Relaxed structures from a DFT study of a Ga vacancy near the interface of pseudomorphic Al0.25Ga0.75N on GaN(0001)

They can include metastable forms and reference structures, such as a clean host or a free molecule. Learned potentials proposed many of the starting structures, and made any amorphous part.

A periodic cell (Al40Ga279N320, charge +4, net moment 1 μB), relaxed in HSE06:
639
Lattice="12.7344 11.0283 0 -12.7344 11.0283 0 0 0 25.7721" pbc="T T T"
N 9.495 12.877 0.642
N -0.022 1.829 0.685
N -4.783 4.593 0.711
N 4.777 4.59 0.71
N -3.174 7.334 0.72
N -0.005 7.337 0.674
N 3.172 7.339 0.713
N 6.36 7.347 0.66
N -6.373 7.355 0.666
N -7.973 10.111 0.718
N -4.775 10.098 0.712
N -1.598 10.1 0.71
N 1.584 10.101 0.708
N 4.76 10.101 0.704
N 7.945 10.104 0.7
N 11.12 10.068 0.698
N -9.588 12.862 0.709
N -6.379 12.861 0.714
N -3.19 12.86 0.664
N -0.009 12.866 0.706
N 3.169 12.866 0.66
N 6.345 12.871 0.704
N -4.781 15.613 0.704
N -1.593 15.62 0.706
N 1.584 15.624 0.706
N 4.767 15.631 0.709
N -3.194 18.371 0.705
N -0.005 18.384 0.667
N 3.171 18.405 0.718
N -1.565 4.551 0.763
N 1.568 4.562 0.756
N -11.164 10.153 0.764
Ga 11.097 11.928 0.769
Ga -3.2 3.682 1.303
Ga 3.201 3.68 1.334
Ga -4.787 6.445 1.319
Ga -1.579 6.422 1.338
Ga 1.579 6.431 1.331
Ga 4.775 6.433 1.325
Ga -6.371 9.188 1.329
Ga -3.182 9.182 1.342
Ga -0.007 9.181 1.329
Ga 3.167 9.182 1.337
Ga 6.342 9.173 1.319
Ga 9.51 9.164 1.309
Ga -7.967 11.946 1.331
Ga -4.772 11.942 1.327
Ga -1.602 11.944 1.326
Ga 1.582 11.945 1.324
Ga 4.741 11.943 1.313
Ga 7.914 11.934 1.294
Ga -11.186 11.993 1.335
Ga -6.364 14.696 1.339
Ga -3.185 14.69 1.324
Ga -0.004 14.698 1.337
Ga 3.174 14.696 1.322
Ga 6.348 14.71 1.33
Ga -4.796 17.447 1.315
Ga -1.594 17.451 1.317
Ga 1.589 17.457 1.318
Ga 4.771 17.475 1.326
Ga 0 20.199 1.306
Ga 0.011 3.613 1.354
Ga -9.557 9.207 1.352
N -3.17 3.664 3.274
N 3.223 3.695 3.293
N -1.554 6.338 3.304
N -4.777 6.446 3.282
N 1.577 6.396 3.294
N 4.777 6.439 3.286
N -6.384 9.199 3.29
N -3.177 9.162 3.298
N -0.006 9.163 3.29
N 3.17 9.177 3.293
N 6.358 9.188 3.283
N 9.515 9.183 3.276
N -9.612 9.273 3.313
N -4.779 11.937 3.288
N -1.598 11.938 3.286
N 1.582 11.94 3.285
N 4.747 11.936 3.277
N 7.932 11.929 3.266
N -7.997 11.956 3.293
N -6.36 14.695 3.295
N -3.18 14.698 3.285
N 0.002 14.705 3.293
N 3.184 14.701 3.284
N 6.365 14.708 3.293
N -4.796 17.449 3.279
N -1.591 17.471 3.286
N 1.601 17.466 3.281
N 4.764 17.49 3.288
N -0.001 20.236 3.276
N 1.354 1.201 3.479
N 0.124 3.327 3.482
Ga 4.822 4.618 3.938
Ga -4.821 4.651 3.93
Ga -3.166 7.33 3.931
Ga 0.003 7.34 3.943
Ga 3.185 7.35 3.93
Ga -6.376 7.37 3.933
Ga 6.359 7.352 3.932
Ga -7.964 10.122 3.94
Ga -4.771 10.099 3.928
Ga -1.591 10.103 3.928
Ga 1.58 10.104 3.927
Ga 4.755 10.099 3.926
Ga 7.919 10.093 3.943
Ga -6.357 12.861 3.93
Ga -3.183 12.858 3.929
Ga -0.008 12.86 3.925
Ga 3.158 12.865 3.928
Ga 6.279 12.875 3.926
Ga -4.768 15.605 3.928
Ga -1.59 15.608 3.926
Ga 1.596 15.614 3.926
Ga 4.754 15.643 3.925
Ga -3.218 18.309 3.928
Ga 0.024 18.318 3.934
Ga 3.173 18.41 3.93
Ga -1.591 4.527 3.986
Ga 1.692 4.609 3.974
Ga 11.118 9.71 4.038
Ga -11.201 10.148 3.988
Ga -9.486 12.945 3.978
Ga 9.187 13.047 4.041
N 0.377 2.054 4.082
N 0.14 1.917 5.492
N -4.765 4.591 5.874
N -1.579 4.584 5.897
N 1.636 4.616 5.894
N 4.799 4.606 5.887
N -3.174 7.341 5.88
N 0.008 7.349 5.889
N -6.363 7.353 5.882
N 3.195 7.358 5.881
N 6.377 7.359 5.882
N -11.145 10.126 5.899
N -7.954 10.116 5.887
N -4.77 10.106 5.88
N -1.588 10.107 5.881
N 1.593 10.11 5.88
N 4.778 10.114 5.878
N 7.96 10.114 5.882
N 11.153 10.11 5.863
N -9.508 12.892 5.896
N -6.353 12.869 5.881
N -3.177 12.868 5.881
N 0.002 12.869 5.879
N 3.185 12.87 5.88
N 6.375 12.869 5.872
N 9.554 12.876 5.864
N -4.763 15.629 5.88
N -1.586 15.631 5.878
N 1.595 15.631 5.878
N 4.778 15.63 5.877
N -3.177 18.392 5.874
N 0.003 18.394 5.877
N 3.183 18.394 5.879
Ga 11.143 11.948 6.421
Ga 0.043 3.741 6.491
Ga -4.773 6.445 6.531
Ga 4.786 6.444 6.534
Ga -1.583 6.455 6.537
Ga 1.609 6.467 6.543
Ga -9.526 9.188 6.538
Ga -6.355 9.192 6.53
Ga -3.177 9.192 6.525
Ga 0.002 9.199 6.529
Ga 3.183 9.199 6.528
Ga 6.352 9.187 6.534
Ga -7.916 11.945 6.544
Ga -4.759 11.945 6.526
Ga -1.586 11.947 6.525
Ga 1.59 11.949 6.525
Ga 4.764 11.948 6.529
Ga -11.065 11.952 6.492
Ga -6.346 14.706 6.534
Ga -3.174 14.702 6.527
Ga 0.004 14.703 6.525
Ga 3.184 14.707 6.525
Ga 6.36 14.712 6.529
Ga -4.776 17.457 6.532
Ga -1.589 17.455 6.531
Ga 1.603 17.457 6.531
Ga 4.778 17.466 6.526
Ga -3.183 3.715 6.563
Ga 3.229 3.701 6.559
Ga 9.513 9.175 6.558
Ga 7.923 11.926 6.557
Ga 0.033 20.202 6.564
N 0.015 3.664 8.423
N -11.146 11.967 8.421
N 11.18 11.97 8.361
N -3.177 3.68 8.478
N 3.198 3.684 8.487
N -4.77 6.432 8.474
N -1.584 6.43 8.476
N 1.599 6.436 8.481
N 4.783 6.439 8.479
N -9.548 9.2 8.478
N -6.363 9.192 8.476
N -3.178 9.187 8.476
N 0.005 9.191 8.476
N 3.189 9.193 8.478
N 6.374 9.197 8.476
N 9.559 9.203 8.48
N -4.77 11.947 8.475
N -1.587 11.948 8.474
N 1.597 11.95 8.474
N -7.952 11.95 8.481
N 4.784 11.952 8.474
N 7.971 11.952 8.477
N -6.357 14.708 8.481
N -3.177 14.708 8.475
N 0.005 14.709 8.475
N 3.188 14.709 8.473
N 6.373 14.708 8.474
N -4.766 17.47 8.476
N -1.586 17.469 8.473
N 1.595 17.468 8.474
N 4.777 17.467 8.473
N 0.006 20.225 8.479
Ga 0.015 1.846 9.108
Ga -4.778 4.603 9.131
Ga -1.579 4.6 9.117
Ga 1.607 4.603 9.12
Ga 4.794 4.606 9.134
Ga -6.364 7.355 9.121
Ga -3.18 7.354 9.126
Ga 0.006 7.36 9.126
Ga 3.193 7.358 9.129
Ga 6.374 7.357 9.126
Ga -11.133 10.121 9.117
Ga -7.947 10.112 9.129
Ga -4.769 10.111 9.123
Ga -1.587 10.113 9.121
Ga 1.594 10.114 9.123
Ga 4.777 10.114 9.126
Ga 7.955 10.111 9.136
Ga 11.154 10.125 9.104
Ga -9.537 12.875 9.117
Ga -6.353 12.869 9.129
Ga -3.176 12.867 9.119
Ga 0.004 12.867 9.12
Ga 3.185 12.87 9.119
Ga 6.365 12.874 9.129
Ga 9.567 12.87 9.101
Ga -4.763 15.627 9.125
Ga -1.587 15.623 9.122
Ga 1.596 15.625 9.121
Ga 4.774 15.629 9.122
Ga -3.176 18.378 9.13
Ga 0.005 18.375 9.129
Ga 3.187 18.382 9.126
N 0.003 1.837 11.046
N 11.15 10.127 11.047
N 9.566 12.864 11.041
N -4.767 4.596 11.073
N -1.583 4.593 11.059
N 1.595 4.595 11.063
N 4.778 4.6 11.077
N -3.179 7.348 11.072
N -6.363 7.353 11.066
N 0.004 7.353 11.068
N 3.188 7.351 11.075
N 6.373 7.357 11.069
N -11.141 10.122 11.059
N -7.953 10.113 11.073
N -4.774 10.111 11.072
N -1.586 10.111 11.071
N 1.593 10.112 11.072
N 4.782 10.114 11.073
N 7.961 10.115 11.074
N -9.551 12.867 11.058
N -6.363 12.867 11.075
N -3.18 12.869 11.066
N 0.004 12.867 11.07
N 3.189 12.869 11.065
N 6.375 12.867 11.072
N -4.768 15.63 11.073
N -1.59 15.63 11.071
N 1.598 15.63 11.07
N 4.778 15.628 11.07
N -3.177 18.385 11.073
N 0.003 18.388 11.068
N 3.186 18.383 11.071
Ga -3.176 3.674 11.71
Ga 0.006 3.677 11.706
Ga 3.188 3.676 11.716
Ga -4.774 6.437 11.72
Ga -1.585 6.436 11.716
Ga 1.593 6.437 11.718
Ga 4.782 6.438 11.722
Ga -9.547 9.194 11.705
Ga -6.362 9.189 11.719
Ga -3.179 9.192 11.706
Ga 0.003 9.192 11.718
Ga 3.185 9.194 11.708
Ga 6.369 9.191 11.722
Ga 9.558 9.197 11.703
Ga -4.768 11.949 11.718
Ga -11.136 11.953 11.718
Ga -7.956 11.951 11.718
Ga -1.59 11.95 11.716
Ga 1.596 11.951 11.716
Ga 4.776 11.951 11.718
Ga 7.968 11.953 11.714
Ga 11.148 11.954 11.718
Ga -6.36 14.707 11.71
Ga -3.179 14.704 11.717
Ga 0.004 14.706 11.704
Ga 3.186 14.705 11.716
Ga 6.369 14.708 11.709
Ga -4.773 17.466 11.721
Ga -1.586 17.464 11.72
Ga 1.594 17.465 11.719
Ga 4.781 17.466 11.718
Ga 0.004 20.224 11.71
N 0.002 3.674 13.646
N -9.552 9.194 13.647
N -3.182 9.19 13.649
N 3.185 9.191 13.65
N 9.557 9.196 13.645
N 0.002 14.706 13.648
N 6.37 14.706 13.65
N -3.179 3.64 13.665
N 3.184 3.642 13.67
N -1.56 6.447 13.671
N 1.563 6.449 13.671
N -4.804 6.451 13.673
N 4.808 6.452 13.675
N -6.367 9.157 13.673
N 0.001 9.155 13.672
N 6.371 9.159 13.675
N -11.114 11.968 13.669
N -7.99 11.967 13.671
N -4.744 11.965 13.673
N -1.62 11.965 13.671
N 1.624 11.966 13.671
N 4.749 11.967 13.672
N 7.995 11.969 13.668
N 11.116 11.968 13.668
N -6.365 14.706 13.651
N -3.181 14.671 13.672
N 3.185 14.672 13.671
N -4.802 17.482 13.674
N -1.56 17.482 13.673
N 1.563 17.482 13.672
N 4.806 17.481 13.672
N 0.001 20.19 13.665
Ga 0.002 1.842 14.298
Ga -4.774 4.595 14.292
Ga -1.588 4.594 14.294
Ga 1.592 4.595 14.294
Ga 4.779 4.595 14.293
Al -6.366 7.353 14.28
Ga -3.182 7.355 14.293
Al 0.001 7.353 14.278
Ga 3.185 7.355 14.293
Al 6.369 7.354 14.28
Ga -11.14 10.111 14.294
Ga -7.959 10.11 14.292
Ga -4.772 10.109 14.293
Ga -1.592 10.109 14.292
Ga 1.594 10.11 14.292
Ga 4.774 10.11 14.293
Ga 7.964 10.111 14.292
Ga 11.144 10.111 14.295
Al -9.549 12.868 14.28
Ga -6.365 12.869 14.293
Al -3.182 12.867 14.278
Ga 0.001 12.869 14.291
Al 3.184 12.868 14.277
Ga 6.369 12.87 14.292
Al 9.554 12.869 14.281
Ga -4.774 15.623 14.294
Ga -1.588 15.623 14.292
Ga 1.591 15.624 14.292
Ga 4.777 15.625 14.293
Ga -3.181 18.385 14.293
Al 0.002 18.384 14.277
Ga 3.185 18.385 14.292
N -4.804 4.577 16.247
N -1.562 4.576 16.25
N 1.56 4.576 16.249
N 4.804 4.577 16.248
N -6.367 7.352 16.173
N -3.183 7.386 16.247
N -0.001 7.351 16.172
N 3.182 7.386 16.248
N 6.366 7.352 16.173
N -11.114 10.094 16.25
N -7.99 10.092 16.247
N -4.746 10.091 16.248
N -1.623 10.091 16.247
N 1.621 10.091 16.247
N 4.744 10.092 16.247
N 7.99 10.094 16.248
N -9.553 12.866 16.174
N -6.369 12.901 16.248
N -3.184 12.866 16.171
N -0.001 12.902 16.245
N 3.183 12.867 16.171
N 6.368 12.901 16.247
N 9.553 12.866 16.175
N -4.806 15.606 16.248
N -1.562 15.607 16.246
N 1.561 15.608 16.246
N 4.805 15.607 16.247
N -3.184 18.418 16.248
N 0 18.384 16.172
N 3.183 18.417 16.247
N -0.001 1.873 16.253
N 11.113 10.095 16.251
Ga -4.783 6.439 16.849
Ga -1.585 6.439 16.849
Ga 1.583 6.438 16.85
Ga 4.781 6.436 16.849
Al -9.55 9.191 16.846
Al -3.184 9.19 16.846
Ga -0.001 9.182 16.849
Al 3.181 9.19 16.845
Ga 6.365 9.182 16.847
Al 9.55 9.191 16.848
Ga -4.768 11.951 16.849
Ga -1.6 11.951 16.848
Ga 1.597 11.951 16.847
Ga 4.766 11.952 16.847
Al -6.368 14.703 16.846
Ga -3.184 14.695 16.848
Al -0.001 14.704 16.844
Ga 3.182 14.696 16.848
Al 6.366 14.706 16.844
Ga -4.784 17.465 16.848
Ga -1.585 17.465 16.847
Ga 1.585 17.466 16.848
Ga 4.782 17.467 16.849
Ga -3.185 3.668 16.853
Al -0.001 3.676 16.851
Ga 3.183 3.668 16.851
Ga -6.368 9.183 16.85
Ga -11.135 11.952 16.854
Ga -7.966 11.951 16.85
Ga 7.965 11.953 16.851
Ga 11.134 11.952 16.856
Ga -0.001 20.21 16.852
N -0.002 3.673 18.75
N -9.553 9.191 18.741
N -3.187 9.188 18.741
N 3.179 9.188 18.739
N 9.55 9.19 18.745
N -6.371 14.702 18.741
N -0.002 14.703 18.738
N 6.364 14.706 18.739
N -3.187 3.637 18.816
N 3.181 3.638 18.811
N 1.555 6.449 18.81
N 4.803 6.449 18.809
N -4.81 6.452 18.81
N -1.562 6.451 18.81
N -0.003 9.15 18.809
N -6.371 9.153 18.811
N 6.363 9.151 18.806
N -11.115 11.967 18.819
N -7.995 11.965 18.811
N -4.746 11.964 18.808
N -1.627 11.964 18.807
N 1.62 11.964 18.806
N 4.739 11.965 18.806
N 7.989 11.967 18.814
N 11.107 11.965 18.823
N -3.186 14.665 18.807
N 3.181 14.667 18.807
N -4.811 17.478 18.807
N -1.561 17.479 18.807
N 1.558 17.481 18.808
N 4.804 17.481 18.809
N -0.004 20.182 18.816
Ga -0.003 1.845 19.414
Ga -4.789 4.594 19.405
Ga -1.589 4.595 19.405
Ga 1.587 4.593 19.408
Ga 4.78 4.589 19.408
Al 6.363 7.349 19.403
Al -6.371 7.353 19.407
Ga -3.186 7.36 19.408
Al -0.003 7.351 19.41
Ga 3.18 7.358 19.407
Ga -11.135 10.103 19.405
Ga -7.967 10.105 19.41
Ga -4.771 10.105 19.408
Ga -1.601 10.104 19.407
Ga 1.594 10.104 19.405
Ga 4.762 10.104 19.402
Ga 7.958 10.103 19.4
Ga 11.133 10.103 19.411
Al -9.55 12.867 19.408
Ga -6.369 12.871 19.408
Al -3.186 12.864 19.405
Ga -0.004 12.872 19.404
Al 3.177 12.865 19.403
Ga 6.358 12.876 19.401
Al 9.545 12.867 19.413
Ga -4.784 15.615 19.404
Ga -1.588 15.616 19.404
Ga 1.582 15.618 19.404
Ga 4.776 15.621 19.405
Ga -3.187 18.381 19.401
Al -0.002 18.376 19.405
Ga 3.181 18.388 19.408
N -0.004 7.347 21.307
N 6.36 7.347 21.298
N -6.373 7.353 21.303
N -9.552 12.867 21.306
N -3.188 12.862 21.299
N 3.175 12.865 21.297
N 9.545 12.865 21.323
N -0.004 18.376 21.302
N -0.008 1.871 21.399
N -4.815 4.578 21.372
N -1.564 4.577 21.373
N 1.558 4.574 21.375
N 4.801 4.572 21.375
N -3.186 7.386 21.375
N 3.177 7.385 21.372
N -11.112 10.088 21.374
N -7.997 10.091 21.378
N -4.747 10.088 21.372
N -1.629 10.087 21.37
N 1.617 10.087 21.368
N 4.734 10.088 21.367
N 7.981 10.086 21.366
N 11.106 10.088 21.394
N -6.372 12.899 21.373
N -0.006 12.901 21.367
N 6.355 12.905 21.366
N -4.813 15.599 21.368
N -1.564 15.602 21.367
N 1.555 15.603 21.368
N 4.801 15.606 21.369
N -3.189 18.409 21.366
N 3.178 18.42 21.374
Ga 7.941 11.944 21.946
Ga -3.191 3.683 21.955
Al -0.003 3.688 21.958
Ga 3.181 3.667 21.972
Ga -4.789 6.442 21.964
Ga -1.589 6.439 21.97
Ga 1.581 6.436 21.969
Ga 4.776 6.434 21.963
Al -9.552 9.188 21.973
Ga -6.37 9.183 21.966
Al -3.187 9.189 21.969
Ga -0.006 9.181 21.966
Al 3.174 9.187 21.965
Ga 6.352 9.175 21.956
Al 9.532 9.176 21.951
Ga -11.125 11.944 21.952
Ga -4.77 11.948 21.965
Ga -1.604 11.948 21.963
Ga 1.59 11.948 21.962
Ga 4.754 11.948 21.958
Ga 11.125 11.947 21.962
Ga -7.967 11.95 21.971
Al -6.371 14.699 21.966
Ga -3.187 14.69 21.961
Al -0.005 14.7 21.964
Ga 3.177 14.693 21.961
Al 6.357 14.706 21.963
Ga -4.791 17.456 21.958
Ga -1.59 17.457 21.959
Ga 1.584 17.459 21.963
Ga 4.778 17.466 21.965
Ga 0.009 20.199 21.954
N 3.174 3.632 23.95
N -3.19 3.654 23.932
N -0.003 3.688 23.868
N -1.562 6.441 23.944
N 1.551 6.443 23.942
N 4.8 6.447 23.928
N -4.817 6.458 23.932
N -0.007 9.142 23.93
N 6.353 9.143 23.923
N -9.563 9.197 23.881
N -6.375 9.153 23.932
N -3.188 9.183 23.87
N 3.172 9.183 23.865
N 9.524 9.171 23.856
N -11.101 11.963 23.932
N -8.003 11.968 23.943
N -4.747 11.962 23.93
N -1.632 11.961 23.926
N 1.615 11.961 23.925
N 4.724 11.961 23.924
N 7.961 11.959 23.916
N -6.374 14.697 23.866
N -3.188 14.659 23.925
N -0.005 14.701 23.863
N 3.178 14.662 23.926
N 6.358 14.706 23.866
N -4.821 17.471 23.924
N -1.562 17.478 23.928
N 1.557 17.477 23.931
N 4.801 17.485 23.931
N 0.012 20.17 23.934
N 11.092 11.959 24.007
Ga 0.036 1.865 24.437
Ga 11.125 10.031 24.447
Ga -4.8 4.607 24.515
Ga -1.587 4.593 24.531
Ga 1.589 4.597 24.536
Ga 4.782 4.591 24.52
Al 6.357 7.344 24.525
Al -6.376 7.357 24.532
Ga -3.187 7.356 24.526
Al -0.005 7.351 24.538
Ga 3.179 7.354 24.522
Ga -11.137 10.112 24.533
Ga -7.964 10.107 24.526
Ga -4.774 10.104 24.523
Ga -1.601 10.104 24.522
Ga 1.585 10.104 24.52
Ga 4.755 10.101 24.514
Ga 7.936 10.097 24.502
Al -9.549 12.866 24.547
Ga -6.367 12.866 24.524
Al -3.187 12.86 24.531
Ga -0.009 12.866 24.519
Al 3.167 12.863 24.526
Ga 6.333 12.874 24.509
Al 9.481 12.893 24.465
Ga -4.784 15.609 24.516
Ga -1.592 15.61 24.517
Ga 1.582 15.613 24.517
Ga 4.765 15.625 24.518
Ga -3.198 18.357 24.511
Al 0 18.36 24.527
Ga 3.178 18.386 24.524
